DFT results

Q: What does PET-MAD-S 1.6 (machine-learned potential) give for In5PAs2Sb2 (space group C2/m) (+2.25% [001]/[010] shear strain)?
A: The energy relative to the unstrained structure is 1.283 meV/atom and the shear stress component is 0.747 GPa.

Task: estimate the PET-OMat-S (machine-learned potential) result for Cu3Sn4 (space group C2/m) (+2.25% shear strain between [100] and [010]).
Answer: energy relative to the unstrained structure 0.653 meV/atom and shear stress component 0.450 GPa